Simulation summary

When diffusion of the interstitial N along the (112)[1-10] symmetric tilt grain boundary in C11b MoSi2 is calculated with r2SCAN meta-GGA (remark: not checked against measurements), the point-defect segregation energy from bulk MoSi2 (negative if exothermic) is -1.55 eV.